{"compound": "(1 1 0) rutile-type O2Si surface", "system": "6.0 Å film", "method": "MACE-MPA-0 (machine-learned potential)", "E_surf [J/m^2]": 0.76, "observed": "O2Si (phase not stated): mean surface energy 0.287 J/m² (surface free energy in vacuo)"}
{"compound": "(1 0 0) CsCuO surface", "space_group": "Cmcm", "system": "11.8 Å film", "method": "PET-OMat-S (machine-learned potential)", "E_surf [J/m^2]": 0.20}
{"compound": "(0 0 1) B20 RhSn surface", "system": "5.1 Å film", "method": "DFT (PBE)", "remark": "doubtful: it includes the strain energy of another functional's geometry", "E_surf [J/m^2]": 0.86}
{"compound": "(11-20) MgO2Zn surface", "space_group": "R-3m", "system": "6.0 Å film", "method": "MACE-MPA-0 (machine-learned potential)", "E_surf [J/m^2]": 1.66}
{"compound": "(11-20) CuIr surface", "space_group": "R-3m", "system": "4.0 Å film", "method": "DFT (PBEsol)", "E_surf [J/m^2]": 2.69}
{"compound": "(1 1 0) GeNiPdSi surface", "space_group": "Pmm2", "system": "7.0 Å film", "method": "DFT (r2SCAN)", "remark": "doubtful: it includes the strain energy of another functional's geometry", "E_surf [J/m^2]": 0.82}
{"compound": "(0 0 1) AgZr2 surface", "space_group": "I4/mmm", "system": "12.1 Å film", "method": "DFT (PBE)", "E_surf [J/m^2]": 2.30}
{"compound": "(11-20) CdMgS2 surface", "space_group": "P3m1", "system": "6.2 Å film", "method": "DFT (PBEsol)", "E_surf [J/m^2]": 0.58}
{"compound": "(1 1 1) W surface", "space_group": "Im-3m", "system": "14.6 Å film", "method": "MACE-MPA-0 (machine-learned potential)", "E_surf [J/m^2]": 4.00, "observed": "W (Im-3m): mean surface energy 2.8 J/m² (crystal-vapor)"}
{"compound": "(0 1 0) MoTa surface", "space_group": "Cmmm", "system": "9.2 Å film", "method": "EAM (force field)", "E_surf [J/m^2]": 2.15}
{"compound": "(1 1 0) AlCoNbRu surface", "space_group": "P4mm", "system": "8.7 Å film", "method": "LDA (VWN)", "remark": "doubtful: it includes the strain energy of another functional's geometry", "E_surf [J/m^2]": 2.14}
{"compound": "(1 1 0) Cs2PdPt2Se4 surface", "space_group": "Fmmm", "system": "11.4 Å film", "method": "DFT (r2SCAN)", "E_surf [J/m^2]": 0.81}
{"compound": "GaB2As3", "space_group": "Imm2", "system": "(100) surface, 5.4 Å film", "method": "DFT (r2SCAN)", "E_surf [J/m^2]": 1.02}
{"compound": "(11-20) SSe2Te2Zn5 surface", "space_group": "R3m", "system": "6.1 Å film", "method": "SevenNet-0+D3(BJ) (machine-learned potential)", "E_surf [J/m^2]": 0.49}
{"compound": "(1 1 1) Zr surface", "space_group": "Fm-3m", "system": "5.1 Å film", "method": "PET-MAD-S 1.6 (machine-learned potential)", "E_surf [J/m^2]": 1.56, "observed": "Zr (α (hcp), P63/mmc): mean surface energy 1.9 J/m²"}
{"compound": "(0 1 0) CoFeNi surface", "space_group": "Imm2", "system": "3.5 Å film", "method": "PET-OMat-S (machine-learned potential)", "E_surf [J/m^2]": 2.49}
{"compound": "(11-20) ilmenite NaO3Sb surface", "space_group": "R-3", "system": "5.3 Å film", "method": "CHGNet 0.3.0 (machine-learned potential)", "E_surf [J/m^2]": 0.75}
{"compound": "(0 1 0) MoN2Ti3 surface", "space_group": "Imm2", "system": "8.3 Å film", "method": "PET-OMAD-S (machine-learned potential)", "E_surf [J/m^2]": 1.97}
{"compound": "(0001) InO3Sc surface", "space_group": "R-3", "system": "4.8 Å film", "method": "DFT (LDA)", "remark": "doubtful: it includes the strain energy of another functional's geometry", "E_surf [J/m^2]": 1.53}
{"compound": "(0 0 1) distorted antiperovskite AsCa3N surface", "system": "6.6 Å film", "method": "DFT (PBEsol)", "E_surf [J/m^2]": 0.83}
{"compound": "baddeleyite-type TiO2", "space_group": "P21/c", "system": "(001) surface, 10.0 Å film", "method": "DFT (PBE)", "E_surf [J/m^2]": 0.51, "observed": "TiO2 (rutile, P42/mnm): mean surface energy 2.2 J/m² (anhydrous surface)"}
{"compound": "(11-20) Sb2SrZn2 surface", "space_group": "P-3m1", "system": "6.7 Å film", "method": "DFT (PBEsol)", "E_surf [J/m^2]": 0.54}
{"compound": "(1 1 0) B2 FeRh surface", "system": "6.4 Å film", "method": "DFT (PBE)", "E_surf [J/m^2]": 1.93}
{"compound": "PtZnGa8", "space_group": "C222", "system": "(010) surface, 5.8 Å film", "method": "DFT (PBE)", "E_surf [J/m^2]": 0.58}